Computed values

When amorphous Si78Zn22 oxide is calculated with r2SCAN+rVV10 (remark: a learned potential made the glass), the density is 2.605 g/cm³, the Young's modulus is 57.728 GPa, the mean coordination of the cations is 3.940, the mean bond length is 1.692 Å and the formation energy is -2.712 eV/atom.

We ran r2SCAN+rVV10 on amorphous Ta48W26Ge17Ti9 oxide (remark: a learned potential made the glass; the cells have voids) and found that its mean Born charge (Ge) is 3.95 e, its mean Born charge (O) is -2.21 e, its mean Born charge (Ta) is 6.17 e, its mean Born charge (Ti) is 5.03 e and its mean Born charge (W) is 5.34 e.

When a-Si–La–O–N (30.8 at.% Si, 8.7 at.% La, 32.1 at.% O and 28.4 at.% N) is calculated with r2SCAN+rVV10 (remark: a learned potential made the glass), the Cahill-Pohl minimum thermal conductivity at 300 K is 1.1 W/(m K), the Cahill-Pohl minimum thermal conductivity at high temperature is 1.3 W/(m K), the longitudinal speed of sound is 6.36 km/s and the transverse speed of sound is 3.51 km/s.

When a-B₃C₂ (1.971 g/cm3) is calculated with DFT-r2SCAN (remark: a learned potential made the glass), the static dielectric constant is 13.670.

When a-Sn₂₆.₈In₅.₈Si₁.₇O₆₅.₇ is calculated with r2SCAN+rVV10 (remark: a learned potential made the glass), the Cahill-Pohl minimum thermal conductivity at 300 K is 0.96 W/(m K), the Cahill-Pohl minimum thermal conductivity at high temperature is 1.1 W/(m K), the longitudinal speed of sound is 5.24 km/s and the transverse speed of sound is 2.69 km/s.

We ran DFT-r2SCAN on a-Si–Al–Ba–Y–O–N (25.6 at.% Si, 7.8 at.% Al, 4.1 at.% Ba, 3.7 at.% Y, 31.1 at.% O and 27.6 at.% N) (remark: a learned potential made the glass) and found that its static dielectric constant is 8.888.

We ran r2SCAN with HSE06's shift on amorphous Hf70Al23Si7 oxide (remark: a learned potential made the glass) and found that its computed Tauc gap is 5.611 eV and its refractive index at 633 nm is 1.973.

We ran r2SCAN+rVV10 on amorphous Ta60Ba20La10Si10 oxide (remark: a learned potential made the glass) and found that its electronic dielectric constant is 3.83 and its static dielectric constant is 16.7.

When a-Al₂₀.₇Ta₁₃.₈O₆₅.₅ is calculated with r2SCAN+rVV10 (remark: a learned potential made the glass), the mean Born charge (Al) is 3.00 e, the mean Born charge (O) is -2.08 e and the mean Born charge (Ta) is 5.35 e.

When a-GaGeTeSe (atomic ratio Ga:Ge:Te:Se = 15:41:22:22) is calculated with r2SCAN with HSE06's shift (remark: a learned potential made the glass), the refractive index at 1550 nm is 4.052.

We ran r2SCAN+rVV10 on a-Zn₂₈.₅In₆.₁Ge₅.₇Si₃.₅O₅₆.₁ (remark: a learned potential made the glass) and found that its density is 5.38 g/cm³.

We ran r2SCAN with HSE06's shift on a-GeSbSe (atomic ratio Ge:Sb:Se = 18:42:40) (remark: a learned potential made the glass; this method failed a lab check: Tauc gap, between like materials) and found that its computed Tauc gap is 0.548 eV.

We ran r2SCAN+rVV10 on amorphous Ge21Se79 (remark: a learned potential made the glass) and found that its harmonic heat capacity (100 K) is 0.219 J/(g K), its harmonic heat capacity (150 K) is 0.262 J/(g K), its harmonic heat capacity (200 K) is 0.284 J/(g K), its harmonic heat capacity (250 K) is 0.296 J/(g K), its harmonic heat capacity (300 K) is 0.303 J/(g K) and its harmonic heat capacity (400 K) is 0.311 J/(g K).

We ran r2SCAN+rVV10 on a-GeTeSe (atomic ratio Ge:Te:Se = 30:57:13) (remark: a learned potential made the glass) and found that its harmonic heat capacity (500 K) is 0.235 J/(g K) and its harmonic heat capacity (600 K) is 0.236 J/(g K).

When a-GeSbSe (atomic ratio Ge:Sb:Se = 10:11:79) is calculated with r2SCAN+rVV10 (remark: a learned potential made the glass), the mean Born charge (Ge) is 2.42 e, the mean Born charge (Sb) is 2.69 e and the mean Born charge (Se) is -0.66 e.

We ran r2SCAN+rVV10 on amorphous Sb11Te59Se30 (remark: a learned potential made the glass) and found that its density is 5.50 g/cm³.